First-principles data

Formula & Case & Functional & Remark & Result \\
\hline
protolytic elimination of HCl from Rh(OH)₂Cl + H₂O to form Rh(OH)₃ in the gas phase & - & CCSD(T)//ωB97X-D3(BJ) & the same calculation in ωB97M-V missed its lab check on activation energies; its basis overbinds saddles with such heavy atoms, so the barrier is probably too low & H(TS) − H(separated reactants) at 298 K on the singlet (S = 0) surface 53.6 kJ mol⁻¹ \\
monoclinic hafnia & In_Hf-Nb_Hf complex, charge +1, spin 1/2, about C1 symmetry, nucleus: O with 2 Hf at 2.14 to 2.23 Å and 1 In at 2.21 Å, with the most spin & DD-PBE0 on HSE06 geometries & - & ¹⁷O isotropic hyperfine coupling constant -44.3 MHz; uniaxial hyperfine constant b of the oxygen-17 nucleus (A∥ = a + 2b) -122 MHz; ¹⁷O quadrupolar coupling constant C_Q -13.9 MHz; spin-up minus spin-down electron count in the atom's Voronoi cell 0.826 electrons \\
Ta-site Cu at the (112̄2) twin boundary in TaN (WC structure type) & one solute atom per 0.84 nm² & RPBE & not checked against measurements; the solute relaxes over 1 Å off that site & solute binding energy at the most stable site relative to a substitutional site in bulk TaN, negative if bound -2.10 eV \\
ZrO₂:Be (Pca2₁, 3.12% cation-site substitution, 1.56% of O sites vacant for charge balance) & (001) film at 0% biaxial strain, one quasi-random Zr31BeO63 cell, lowest unconstrained path found for polarization reversal in 32 formula units & HSE06 on r²SCAN+rVV10 geometries & not checked against measurements & ferroelectric switching barrier 16.2 meV per formula unit \\
a-In–Ga–Zn–O with cation ratio In:Ga:Zn = 2:1:1 & O atom (bonded to 1 In and 2 Ga; 2.80 Å from the defect) at an O vacancy with one H 3.1 Å away (charge -1; as H on metal; the missing O was bonded to 1 Ga and 2 Zn; the metals nearest to the vacant site are Zn at 1.6 Å, Ga at 1.6 Å, Zn at 2.2 Å, Zn at 2.6 Å and In at 3.3 Å) & r2SCAN & such values missed their lab check; a learned potential made the glass; the structure isn't a minimum in HSE06; it may ionize in a larger cell; metals trap two of the electrons, and in HSE06 such forms are almost never as stable as charge +1 & ¹⁷O quadrupole coupling constant (C_Q) 5.28 MHz; EFG asymmetry parameter η 0.18 \\
fluorinated (110) face of rutile-phase SnO₂ carrying 9.3 fluorine atoms per square nanometer & reaction Sn(CH3)3* + F* → Sn vacancy + SnF(CH3)3(g) at a top Sn atom (originally bonded to 5 O and 1 F), 1.29 nm² cell & ωB97M-V//r²SCAN+rVV10 & not checked against measurements; a state may be metastable; sensitive to the slab's thickness & etch product desorption energy 2.52 eV \\
Si₂N₂O in non-crystalline form & reaction Si-N + HCl → Si-Cl + H-N of one molecule with one Si-N bond, at one 1.73 Å bond picked for a low transition state, with the attacked Si bonded to 1 O and 3 N, and the leaving N to 3 Si at angles of 93° and 156° to the bond, in the product & r²SCAN+rVV10 & a learned potential made the glass; the attacked bond doesn't fully break & Si(attacked)–N(leaving) distance 1.94 Å; distance from the molecule-derived Cl to the attacked Si site 2.13 Å; internuclear distance r from the transferred H to the Cl of the attacking molecule 3.69 Å; N···H distance (leaving atom to transferred atom) 1.03 Å \\
initially bare Al(111), then modified (added O: 3.6 per nm²) & recoil ejection of AlO from the surface, kick along the outward normal to the group AlO as a whole with ligands that it shared with its neighbours, which has 6 Al-Al, 1 Al-O and 2 O-Al bonds to the surface and whose Al lies 0.61 Å below the highest atom, 0.83 nm² cell at 0 K, one trajectory after a recoil of 12.33 eV & r²SCAN molecular dynamics & - & ΔE_pot(t = 63.91 fs) 6.87 eV; ΔE_pot(t = 77.68 fs) 7.24 eV; ΔE_pot(t = 93.59 fs) 7.64 eV; ΔE_pot(t = 112.84 fs) 8.10 eV; ΔE_pot(t = 133.06 fs) 8.80 eV; ΔE_pot(t = 152.97 fs) 9.09 eV \\